DFT results

We ran optB88-vdW//rev-vdW-DF2 on surface-bound CH2 on aluminum-terminated Ni2Al3(10-11) (remark: the same calculation in rev-vdW-DF2 missed its lab check) and found that its E_f (vs. CH4(g), H2(g)) is 0.16 eV. When Ge on Si's site next to interstitial Li in alpha-quartz SiO2 [P3221] (charge 0, spin 1/2, about C1 symmetry, nucleus: O with 1 Si at 1.61 Å, 1 Li at 1.83 Å and 1 Ge at 2.01 Å, 2.01 Å from the atom with the most spin) is calculated with HSE (remark: this charge is never the stable one), the p-projected spin magnetization within the atom's PAW sphere is 0.151 electrons. When Mg on Ti's site next to a vacancy of O in rutile TiO2 [P42/mnm] (charge -1, spin 1/2, about C1 symmetry, nucleus: Ti with 6 O at 1.88 to 2.02 Å, 2.93 Å from the atom with the most spin) is calculated with DD-PBE0 on HSE06 geometries (remark: hardly checked against measurements for such a metal; the orbital term is left out, and may be large), the axial component of the ⁴⁷Ti hyperfine tensor, (A∥ − a_iso)/2 is -1.21 MHz. When the reaction Al(N(CH3)2)I2* → AlI2* + N(CH3)2* on Al/Cu-terminated θ-CuAl2(101) is calculated with RPBE//rev-vdW-DF2, the E_TS − E_IS, with the adsorbed reactant as initial state is 0.53 eV and the transition-state level on the energy profile, with the gas-phase reactant as zero is -0.42 eV. We ran PBEsol on rescaled r2SCAN geometries on an excess helium atom in a-Ta36Si14N50 (mean over cells, without zero-point energy) (remark: not checked against measurements; a cell of the glass isn't fully settled; the settled glass's own saddles weren't calculated, which makes the barrier unsure; for H in metallic glasses such barriers are mostly above the measured ones; a learned potential made the glass) and found that its activation energy of permeation per atom, from He gas is 3.13 eV. We ran rev-vdW-DF2 on r2SCAN+rVV10 geometries on one Ar atom in a-Y2O3 (at one cell's lowest site, centred 2.14 Å from the nearest atom of the undisturbed glass, closest contact Ar to Y 2.73 Å) (remark: not checked against measurements; a learned potential made the glass; bonds of the glass change) and found that its E(host + dissolved gas) − E(host) − E(free gas) is 1.34 eV. We ran HSE06 on r2SCAN geometries on an O atom (bonded to 3 In; to 2 In and 1 Ga without the defect; 2.89 Å from the defect) at interstitial H (charge -1; as a hydroxyl; nearest metals In at 2.5 Å, In at 2.5 Å, Zn at 2.9 Å, In at 2.9 Å and Zn at 3.0 Å) in non-crystalline In–Ga–Zn oxide with [In]:[Ga]:[Zn] = 2:1:3 (remark: such values missed their lab check; a learned potential made the glass; metals trap two of the electrons, and in HSE06 such forms are almost never as stable as charge +1; includes a lasting rearrangement of the glass) and found that its C_Q(¹⁷O) is 5.80 MHz. We ran HSE on a Si DB backed by three Si atoms near the Si(001)/Al2O3 interface (0.5 Å into the Si from interface 2, the lower (001) face of Si against Al2O3, total charge 0, reaction: among the atoms of Si-Cl + H2O, a step that breaks Si-Cl, Al-O and O-H and forms Si-O, Al-Cl and O-H) (remark: one path at one site in one model; the products have a lower arrangement; not checked against measurements) and found that its reaction energy is -0.48 eV. We ran DD-PBE0 on HSE06 geometries on N on O's site next to W on Hf's site in HfZrO4 [Pc] (polar orthorhombic phase, Hf and Zr in alternate (001) planes, charge -1, spin 1, on the O site with 2 Hf and 2 Zr at a mean 2.19 Å, about C1 symmetry, nucleus: W with 1 N at 2.05 Å and 6 O at 2.06 to 2.30 Å, part of the defect and with the most spin) (remark: transition-metal guests' couplings missed their lab check; much of the isotropic part may be the PAW potential's error; the PAW potential made test molecules' isotropic parts too large; the orbital term is left out, and may be large; the isotropic part lacks core polarization) and found that its ¹⁸³W isotropic hyperfine coupling constant is -194 MHz. When a surface O atom (bonded to H and Hf, and to Al of the adsorbate; donating an H bond to O; level with the adsorbate-free surface's top heavy atom) beside intact adsorbed Al(NMe2)3 on surface-hydroxylated m-HfO2(-111) (2.3 OH_t and 2.3 OH_br per nm²) (coverage 0.76 per nm²) is calculated with r2SCAN ΔSCF on r2SCAN+rVV10 geometries (remark: its lab check passed, but had no case like this), the O 1s binding energy (referenced to the vacuum level of the adsorbate-free surface, calibrated to one measured line) is 537.05 eV, the O 1s core-level shift with respect to the substrate line is 1.85 eV, the O 1s CLS in the initial-state approximation, relative to the substrate peak is 0.60 eV and the core-hole screening contribution to the O 1s BE shift relative to the substrate signal is 1.25 eV. We ran r2SCAN ΔSCF on r2SCAN+rVV10 geometries on a C atom (in C5H5; bonded to H and 2 C, and to 2 Ta of the surface; one of 4 alike) of the adsorbed product of the step RuCp2 → Ru(C5H5)* + C5H5* on bare Ta(110) (coverage 0.81 per nm²) (remark: not checked against measurements; the product may have lower forms) and found that its C 1s core-level shift relative to C bonded to H, 2 C and Ru in gas-phase RuCp2 (adsorbate-free surface's work function added) is -1.13 eV, its initial-state part of the C 1s shift (relative to C bonded to H, 2 C and Ru in gaseous RuCp2, after adding the adsorbate-free surface's work function) is 1.42 eV and its final-state (screening) part of the C 1s shift (relative to C bonded to H, 2 C and Ru in gaseous RuCp2, after adding the adsorbate-free surface's work function) is -2.55 eV. When the etch step *Al + *NH2 + HBr(g) → *Al-Br + NH3(g) (HBr turning NH2 into NH3; once the site has reacted with 1 HBr) on AlN(10-10) surface with one terminal Al-F bond per top-layer Al and one terminal N-H bond per top-layer N (0.93 nm² cell) is calculated with HSE06-D3(BJ)//r2SCAN+rVV10 (remark: not checked against measurements; the reference surface relaxed to a lower form), the reactant adsorption energy (negative if bound) is -0.45 eV. We ran TASK on an O vacancy near the amorphous SiO2/β-Ga2O3(-201) interface (1.0 Å into the β-Ga2O3 from interface 1) (remark: one site in one model; the same calculation in HSE06 missed its lab check) and found that its charge transition level (CTL) +2/0 with the β-Ga2O3 VBM set to zero is 1.63 eV. We ran B3LYP-D4/C-PCM on the transition state in the aqueous oxidation of the Ge-Ge bond of GeH(SiH3)2-GeH3 (a cluster model of SiGe) by peracetic acid (3 further explicit waters, etchant at 1 mol/L, one-step oxidation; at this point: 2 Ge-O bonds form, Ge-Ge breaks, O-O breaks and H transfer) and found that its length of the Ge–Ge bond to the leaving group is 2.587 Å, its imaginary frequency magnitude is 500 cm⁻¹, its Ge···O distance for the bond being formed is 2.414 Å and its angle between the forming bond and the leaving-group bond is 59 degrees. We ran ωB97M-V//r2SCAN+rVV10 on F2 adsorbed on bare β-Si3N4(0001) (coverage 0.67 per nm², reacted: split into 2 × F (on Si), 1 F-F bond opened) (remark: not checked against measurements; its spin isn't that in which it was relaxed; the surface is metastable, as it has a lower form) and found that its energy change on reactive adsorption of the gas-phase molecule (negative if exothermic) is -8.41 eV. When CoFe [Pm-3m] (in tension along [111], other stresses relaxed) is calculated with GGA-PBEsol (remark: past the first instability in PBEsol), the transverse strain ε_⊥ orthogonal to [1-10] and the load under an applied tensile strain of 20% is -4.2 %, the transverse strain ε_⊥ orthogonal to [1-10] and the load under an applied tensile strain of 22.5% is -4.6 %, the transverse strain ε_⊥ orthogonal to [1-10] and the load under an applied tensile strain of 25% is -5.1 %, the transverse strain ε_⊥ orthogonal to [1-10] and the load under an applied tensile strain of 27.5% is -5.6 %, the transverse strain ε_⊥ orthogonal to [1-10] and the load under an applied tensile strain of 30% is -6.1 % and the transverse strain ε_⊥ orthogonal to [1-10] and the load under an applied tensile strain of 32.5% is -6.6 %.